DFT results

gas-phase dissociative electron attachment e⁻ + WF5(SMe) → WF4(SMe) + F⁻ by r2SCAN-D4//ωB97X-D3(BJ) (remark: not checked against measurements) -> thermochemical threshold at 0 K 1.20 eV
Ti(cyclo[CCHCHCHCH])Cp adsorbed on Si-terminated C49-TiSi2(021) (axes a < c < b) by RPBE//rev-vdW-DF2 (remark: the same calculation in rev-vdW-DF2 missed its lab check) -> E_f [reference phases: Ti(s), CH4(g), H2(g)] 10.96 eV
amorphous indium-zinc oxide (1:5 In:Zn), Zn atom (bonded to 5 O; to 4 O without the defect; 2.73 Å from the defect) at interstitial H (charge +1; as a hydroxyl; nearest metals Zn at 2.4 Å, Zn at 2.5 Å, Zn at 2.6 Å, Zn at 2.6 Å and Zn at 2.7 Å) by HSE06 on r2SCAN geometries (remark: such values missed their lab check; a learned potential made the glass; includes a lasting rearrangement of the glass) -> ⁶⁷Zn quadrupole coupling C_Q (eQV_zz/h) 14.0 MHz
Mo3Si (trimolybdenum silicide) [Pm-3n, #223], Ni incorporated on the Mo sublattice by DFT-r2SCAN (remark: not checked against measurements) -> formation energy relative to the most stable Ni site in the extreme Mo-rich limit, where a native defect has zero formation energy 2.58 eV, formation energy relative to the most stable Ni site in the extreme Si-rich limit, where a native defect has zero formation energy 0.00 eV, ΔEf relative to the most stable Ni site (midpoint chemical potentials) 0.63 eV
rock-salt phase of MgO, stress-free, space group Fm-3m, pseudocubic axes a ≤ b ≤ c, single domain at 0 K and fixed strain by r2SCAN+rVV10 with its own Born charges and ε∞ (remark: r2SCAN+rVV10 misses the rise in permittivity seen in real (Be,Mg)O films) -> a-axis static dielectric constant 9.19, static dielectric tensor component εbb 9.19, εc(0) 9.19
organosilicate glass (SiCOH) with CH2 as a quarter of its bridges (modelled as Si32C16O48H32), reaction Si-O + H2O → Si-OH + H-O of one molecule with one Si-O bond, at one 1.62 Å bond picked for a low product, with the attacked Si bonded to 4 O, and the leaving O to 2 Si at an angle of 162° to the bond, with the molecule beside it, before it reacts by r2SCAN+rVV10 (remark: the glass is a bond-switching model) -> net atomic charge on the attacked Si (Bader) 3.28 e, partial charge (Bader) on the leaving O -1.64 e, QTAIM charge of the molecule's O atom -1.26 e, AIM charge on the hydrogen atom being transferred 0.62 e
germanium-alloyed rutile TiO2 containing 3 Ge in place of Ti per 8 formula units, one special quasirandom structure, stress-free by HSE06 on r2SCAN+rVV10 geometries (remark: not checked against measurements) -> ΔE relative to 0.625 TiO2 (rutile) + 0.375 GeO2 (rutile) 64.9 meV per formula unit
Fe adatom on freestanding 1T-PtSe2 (monolayer) with an isolated Pt vacancy by r2SCAN+rVV10 (remark: not checked against measurements; may not be converged; the atom pulls one of the sheet's from its place; leaving the opening costs more) -> Eb(top→bottom) through the sheet, referenced to the landing site 4.22 eV, Eb(bottom→top) through the sheet, referenced to the landing site 0.78 eV
dimerized Si(100)-(2×1) slab with one Si–OH and one Si–H bond per dimer (all Si–OH on the same side of the row), band of the umbrella of CH3 bonded to Si (3 modes per cell) at the reacting site after the step O-H* + SiMe3(NMe2) → O-SiMe3* + HNMe2, in-plane cell area of 1.2 nm² by DFT-PBEsol (remark: the product may have lower forms) -> intensity-weighted centroid of the harmonic frequencies 1208 cm⁻¹
Rb + Ru system (two neutral atoms in free space), different orbitals for different spins, lowest state found by scalar-relativistic r2SCAN -> ⟨S²⟩ at 2.2 Å 3.76, ⟨S²⟩ at 2.4 Å 3.75, ⟨S²⟩ at 2.6 Å 3.82
decomposition of adsorbed SiH3N(C(CH3)(NCH(CH3)2))(CH(CH3)2) to adsorbed SiH2N(C(CH3)(NCH(CH3)2))(CH(CH3)2) and an adsorbed hydrogen atom on the silicon-terminated (111) surface of NiSi2 by rev-vdW-DF2 (remark: this method missed its lab check) -> activation barrier relative to the adsorbed reactant 0.74 eV, ETS − E(gas-phase reactant) 0.09 eV
tmeda adsorbed on Ni(111), tmeda: tetramethylethylenediamine by r2SCAN+rVV10//rev-vdW-DF2 (remark: the same calculation in rev-vdW-DF2 missed its lab check) -> E_ads (negative if bound) -1.92 eV, reaction energy to form it from the gases CH4, NH3 and H2 4.56 eV
gaseous TiF4(py), name: tetrafluoro(pyridine)titanium by ωB97M-V without VV10//ωB97X-D3(BJ) -> total dipole moment 7.12 D
Hf2Al [I4/mcm, #140], r2SCAN-optimized geometry by r2SCAN + SOC -> average carrier speed at the Fermi level 3.72 ×10⁵ m/s
gaseous WF5(SMe) by PBE0-D3(BJ) -> shortest center-to-ligand W-F distance 1.831 angstrom, longest W–F distance from central atom to ligand 1.862 angstrom, W-L bond length (L bound through S) 2.328 angstrom, IAO atomic charge at the W centre 2.21 e, Q_Bader of the central W 3.27 e
clean (10-10) surface of AlN, O atom (in C2H3O2; bonded to C, and to Al of the surface; one of 2 alike) of reacted acetic acid (split into C2H3O2 (on Al) and H (on N)), surface concentration Γ = 1.08 nm⁻² by PBEsol ΔSCF on r2SCAN+rVV10 geometries (remark: its lab check passed, but had no case like this; other products may be lower) -> O 1s core-level binding energy (CLBE, from the surface's pre-adsorption vacuum level, aligned to one measured peak) 537.93 eV
bare RuAl(110), Mo atom (bonded to 6 F, and to Ru of the surface) of intact adsorbed MoF6, coverage 1.00 per nm² by PBEsol ΔSCF on r2SCAN+rVV10 geometries (remark: not checked against measurements; partly dissociated, with a bond stretched by over 18%; at best metastable, as a reacted form is lower; less sure for a transition metal in a compound) -> work-function-corrected Mo 3d5/2 binding energy shift vs. Mo with 6 bonded F neighbours in MoF6 vapour (Φ of the adsorbate-free surface added) -8.04 eV
atomic O adsorbed on α-cristobalite SiO2(101) with 4.9 NH2 per nm², at an adsorbate coverage of 0.61 per square nanometre by HSE06-D3//r2SCAN+rVV10 (remark: not checked against measurements; the surface is metastable, as it has a lower form; at best metastable, as a reacted form is lower in r2SCAN+rVV10) -> adsorption energy E_ads (negative = exothermic) -1.94 eV, adsorption energy relative to ½ O2 0.77 eV
Σ85 (920)[001] symmetric tilt grain boundary in fcc Cu by DFT-PBEsol (remark: not checked against measurements) -> work of separation into two free surfaces 2.91 J m⁻²
Sr + Pd system (two neutral atoms in free space), putative electronic ground state by scalar-relativistic r2SCAN -> excitation energy from the lowest to the next electron configuration found at 0.3 Å 0.51 eV, excitation energy from the lowest to the next electron configuration found at 0.35 Å 0.10 eV, excitation energy from the lowest to the next electron configuration found at 0.45 Å 0.02 eV, excitation energy from the lowest to the next electron configuration found at 0.5 Å 0.05 eV, excitation energy from the lowest to the next electron configuration found at 0.6 Å 0.35 eV, excitation energy from the lowest to the next electron configuration found at 0.7 Å 0.23 eV
Mo(PF3)6 adsorbed on Si-terminated tetragonal MoSi2(112) precovered with 15.7 Si per nm², 1.65 nm² cell by r2SCAN+rVV10//rev-vdW-DF2 (remark: the same calculation in rev-vdW-DF2 missed its lab check on clean surfaces; the surface itself rearranges; the layer rearranges into a lower form than its reference; the search may have missed a lower arrangement of the layer; the layer is metastable) -> E_ads (negative if bound) -1.14 eV, change in E_ads with respect to the pristine surface (positive = less strongly bound) -0.50 eV
gaseous MoO2F by PBE0-D3(BJ) -> bond length between the central Mo atom and the ligand F atom 1.857 angstrom, bond length between the central Mo atom and the ligand O atom 1.671 angstrom, IAO atomic charge at the Mo centre 1.58 e, Bader partial charge on the central molybdenum atom 2.29 e
clean Si-Co-Si trilayer-terminated CoSi2(111), Mo atom (bonded to 2 O and 2 Cl, and to 3 Co and 2 Si of the surface) of intact adsorbed MoO2Cl2, surface concentration Γ = 0.91 nm⁻² by RPBE ΔSCF on r2SCAN+rVV10 geometries (remark: not checked against measurements; partly dissociated, with a bond stretched by over 18%; less sure for a transition metal in a compound) -> Mo 3d5/2 XPS chemical shift vs. Mo bonded to 2 O and 2 Cl in MoO2Cl2 vapor with the adsorbate-free surface's work function added -5.61 eV
regular network Hf-O bond near the interface of a-SiO2 with an a-HfO2 overlayer, 2.1 Å into the amorphous HfO2 from interface 1, total charge 0, reaction: among the atoms of Hf-O + H2O, a step that breaks Hf-O, Hf-O, Hf-O and O-H and forms Hf-O, Hf-O, Hf-O, Hf-O, Hf-O and O-H by RPBE + transition-state theory with a kT/h prefactor (remark: one path at one site in one model; a more direct path may be much lower; not checked against measurements) -> log10 of the forward rate constant (s⁻¹) from the ZPE-corrected barrier at 125 °C -10.5, log10 of the forward rate constant (s⁻¹) from the ZPE-corrected barrier at 400 °C -0.7, log10 of the backward rate constant in s⁻¹, including ZPE correction, at 125 °C 9.5, log10 of the backward rate constant in s⁻¹, including ZPE correction, at 400 °C 11.1
Nb at the Mo(110)/TiN(111) coincidence interface with Ti-terminated TiN, areal solute density 1/0.98 nm⁻², commensurate 14:13 surface cells, θ = 0.8°, ε(TiN) = 0.2%, -2.7% by DFT-r2SCAN (remark: not checked against measurements; an idealized interface, with no sites tried inside the TiN) -> solute segregation energy to the free Mo fracture surface relative to a substitutional site in bulk Mo (negative if bound) -0.21 eV
HfF4 (100) surface, reaction Hf(CF3COO)* + F* + CF3COOH(g) → Hf(CF3COO)2* + HF(g) at a top Hf atom (originally bonded to 6 F), surface area of 1.52 nm² per cell by HSE06-D3(BJ)//r2SCAN+rVV10 (remark: not checked against measurements) -> reaction energy ΔE for taking up the ligand -0.40 eV
the aqueous conversion of [Mn(C4H4O6)(H2O)3] (octahedral, sextet, ligand bound by 1 alcohol OH and 2 carboxyl O, protonated at alcohol O and coordinated alcohol O) to [Mn(C4H4O6)(H2O)4] (octahedral, sextet, ligand bound by 2 carboxyl O, protonated at alcohol O ×2), balanced by liquid water; ligand, in any protonation state: L-tartrate by PBE0-D3(BJ)/SMD//B3LYP-D4 with no outer waters (remark: not checked against measurements) -> standard Gibbs energy change (ΔG°, 25 °C) 7.3 kJ mol⁻¹
SiF4/InP(110), clean surface, non-dissociative adsorption, θ = 0.68 nm⁻² by rev-vdW-DF2//r2SCAN+rVV10 (remark: the same calculation in r2SCAN+rVV10 missed its lab check) -> adsorption energy E_ads (negative = exothermic) -0.32 eV
amorphous indium-zinc oxide (1:2 In:Zn), Zn atom (bonded to 4 O; 3.57 Å from the defect) at an O vacancy holding one H (charge +1; as H on metal; the missing O was bonded to 3 In and 1 Zn; nearest metals Zn at 2.1 Å, In at 2.1 Å, In at 2.6 Å, In at 3.1 Å and In at 3.2 Å) by DFT-r2SCAN (remark: not checked against measurements; a learned potential made the glass; without the cell's charged background, about 0.2 eV higher per unit of positive charge; with the core hole its sign may differ) -> initial-state Zn 1s core-level shift (CLS) from the mean Zn binding energy in the defect-free film -0.21 eV, initial-state Zn 1s core-level binding energy shift relative to the same atom in the defect-free structure -0.04 eV
cerium-doped HfO2, monoclinic P21/c polymorph, 6.25% cation-site doping, film constrained in plane to the (001) net of the polar phase, biaxially strained by +2%, own lowest-energy orientation, alloy modeled by one Hf30Ce2O64 SQS by r2SCAN+rVV10 -> average Born effective charge of Ce 5.42 e, average Born effective charge of Hf 5.17 e, average Born effective charge of O -2.59 e
GaN [P63mc], inclusion of four cubically stacked layers on (0001), both faces together by HSE06 on r2SCAN geometries -> fault-induced potential step ΔV (electron potential energy), crossing towards the cation face -0.409 eV
non-crystalline In–Ga–Zn oxide with [In]:[Ga]:[Zn] = 1:3:2, Zn atom (bonded to 4 O at 1.94 to 2.04 Å), quenched, defect-free, sample ID 2 by LAK on r2SCAN geometries (remark: such values missed their lab check; a learned potential made the glass) -> ⁶⁷Zn quadrupole coupling C_Q (eQV_zz/h) 16.2 MHz